First-principles data

AlGaN2 [P3m1], 3 + 3 superlattice; r²SCAN; density 4.740 g/cm³; mean distance to the nearest neighbour 1.909 Å; lattice constant a 3.137 Å; lattice constant c 15.38 Å; mean distance from Ga to its 4 nearest neighbours 1.938 Å; mean distance from Al to its 4 nearest neighbours 1.905 Å
La2PdPtGa2N2 [P2_1/m, No. 11], (2+2) SL; r²SCAN; density 8.792 g/cm³; mean distance to the nearest neighbour 2.179 Å; lattice constant a 7.908 Å; lattice constant b 3.958 Å; lattice constant c 9.011 Å; β of the conventional cell 90.06 °
TiRh4ZnCdAl [P4/mmm, No. 123], (3+3) SL; r²SCAN; density 9.618 g/cm³; mean distance to the nearest neighbour 2.638 Å; lattice constant a 4.307 Å; lattice constant c 18.55 Å; mean distance from Zn to its 8 nearest neighbours 2.618 Å; mean distance from Cd to its 8 nearest neighbours 2.684 Å
MoCo3Pt4 [I4/mmm]; r²SCAN; density 15.74 g/cm³; mean distance to the nearest neighbour 2.681 Å; lattice constant a 3.801 Å; lattice constant c 15.38 Å; mean distance from Pt to its 12 nearest neighbours 2.698 Å
WCr5 [Cmmm]; r²SCAN; density 10.14 g/cm³; mean distance to the nearest neighbour 2.445 Å; lattice constant a 4.109 Å; lattice constant b 12.21 Å; lattice constant c 2.898 Å; mean distance from W to its 8 nearest neighbours 2.538 Å
ordered Mg0.75Zn0.25Se [P-43m, No. 215]; HSE; density 3.701 g/cm³; mean distance to the nearest neighbour 2.520 Å; lattice constant a 5.884 Å; mean distance from Se to its 4 nearest neighbours 2.548 Å
PdAuIn3 [P2/c, No. 13], (2+2) SL; r²SCAN; density 10.13 g/cm³; mean distance to the nearest neighbour 2.760 Å; lattice constant a 5.651 Å; lattice constant b 9.255 Å; lattice constant c 8.120 Å; β of the conventional cell 90.91 °
LiNaNb2Se6 [Amm2]; r²SCAN; density 3.328 g/cm³; mean distance to the nearest neighbour 2.471 Å; lattice constant a 8.078 Å; lattice constant b 7.375 Å; lattice constant c 11.55 Å; mean distance from Nb to its 4 nearest neighbours 2.414 Å
Zn2CrWN4 [P3m1, No. 156], (2+2) SL; r²SCAN; density 8.755 g/cm³; mean distance to the nearest neighbour 1.970 Å; lattice constant a 2.861 Å; lattice constant c 22.62 Å; mean distance from W to its 6 nearest neighbours 2.099 Å; mean distance from Cr to its 6 nearest neighbours 2.023 Å
silver gallium sulfide [P3m1, No. 156]; HSE; density 5.287 g/cm³; mean distance to the nearest neighbour 2.446 Å; lattice constant a 3.576 Å; lattice constant c 6.856 Å; mean distance from Ga to its 6 nearest neighbours 2.466 Å [observed: AgGaS2 (I-42d): density 4.58 g/cm³]
ordered Mo0.5W0.5Pt2Pd2 [P2/m, No. 10], (1+1) SL; r²SCAN; density 16.39 g/cm³; mean distance to the nearest neighbour 2.718 Å; lattice constant a 6.174 Å; lattice constant b 3.887 Å; lattice constant c 6.273 Å; β of the conventional cell 90.71 °
ordered Ba0.5Sr0.5PbBr [R-3m, No. 166], (2+2) SL; GGA-PBEsol; density 6.342 g/cm³; mean distance to the nearest neighbour 3.117 Å; lattice constant a 4.917 Å; lattice constant c 59.97 Å; mean distance from Ba to its 7 nearest neighbours 3.372 Å; mean distance from Sr to its 7 nearest neighbours 3.264 Å
SrCdSb2 [P4/nmm, No. 129]; r²SCAN; density 6.152 g/cm³; mean distance to the nearest neighbour 3.131 Å; lattice constant a 4.493 Å; lattice constant c 11.86 Å; mean distance from Sr to its 12 nearest neighbours 3.642 Å
ordered TaAs0.5P0.5 [Cm, No. 8]; r²SCAN; density 11.72 g/cm³; mean distance to the nearest neighbour 2.546 Å; lattice constant a 12.05 Å; lattice constant b 3.378 Å; lattice constant c 6.781 Å; β of the conventional cell 106.2 °
Na2RhSbSe4 [P2/m, No. 10], (1+1) SL; r²SCAN; density 5.276 g/cm³; mean distance to the nearest neighbour 2.717 Å; lattice constant a 6.778 Å; lattice constant b 3.929 Å; lattice constant c 7.293 Å; β of the conventional cell 108.1 °
ordered Cd0.5Hg0.5CN2 [P-3m1, No. 164], (3+3) SL; HSE; density 5.943 g/cm³; mean distance to the nearest neighbour 1.520 Å; lattice constant a 3.622 Å; lattice constant c 29.00 Å; mean distance from Cd to its 6 nearest neighbours 2.396 Å; mean distance from Hg to its 6 nearest neighbours 2.418 Å
Sc6In2CN [P4/mmm, No. 123], (1+1) SL; r²SCAN; density 4.765 g/cm³; mean distance to the nearest neighbour 2.434 Å; lattice constant a 4.507 Å; lattice constant c 9.013 Å; mean distance from N to its 6 nearest neighbours 2.249 Å; mean distance from C to its 6 nearest neighbours 2.258 Å
Hf4Os2Al3In3 [P-6m2], 1 + 1 superlattice; r²SCAN; density 11.50 g/cm³; mean distance to the nearest neighbour 2.762 Å; lattice constant a 5.388 Å; lattice constant c 8.730 Å; mean distance from Al to its 6 nearest neighbours 2.654 Å; mean distance from In to its 6 nearest neighbours 2.726 Å
Nb2Cd3Ir3 [R-3m, No. 166], (2+2) SL; r²SCAN; density 13.42 g/cm³; mean distance to the nearest neighbour 2.726 Å; lattice constant a 5.746 Å; lattice constant c 28.55 Å; mean distance from Ir to its 12 nearest neighbours 2.831 Å; mean distance from Cd to its 12 nearest neighbours 2.948 Å
ordered Sn0.5Ge0.5SiC [Pmm2, No. 25], (2+2) SL; r²SCAN; density 4.909 g/cm³; mean distance to the nearest neighbour 2.069 Å; lattice constant a 3.440 Å; lattice constant b 3.451 Å; lattice constant c 15.47 Å; mean distance from Ge to its 4 nearest neighbours 2.170 Å
CaLaCu2Si2Ge2 [Cm, No. 8], (2+2) SL; r²SCAN; density 5.572 g/cm³; mean distance to the nearest neighbour 2.580 Å; lattice constant a 17.35 Å; lattice constant b 4.270 Å; lattice constant c 8.168 Å; β of the conventional cell 90.05 °
ordered Hf2Zr0.5Ti0.5N [Cmmm, No. 65], (1+1) SL; r²SCAN; density 10.72 g/cm³; mean distance to the nearest neighbour 2.205 Å; lattice constant a 4.756 Å; lattice constant b 9.081 Å; lattice constant c 6.318 Å; mean distance from Zr to its 2 nearest neighbours 2.378 Å
LaPdGaN [P4/nmm, No. 129]; r²SCAN; density 7.768 g/cm³; mean distance to the nearest neighbour 2.189 Å; lattice constant a 3.930 Å; lattice constant c 9.110 Å; mean distance from Pd to its 8 nearest neighbours 2.634 Å
ordered LaYMgAl0.5Ga0.5 [Pma2, No. 28], (2+2) SL; r²SCAN; density 4.578 g/cm³; mean distance to the nearest neighbour 3.177 Å; lattice constant a 5.307 Å; lattice constant b 10.62 Å; lattice constant c 7.736 Å; mean distance from Al to its 13 nearest neighbours 3.400 Å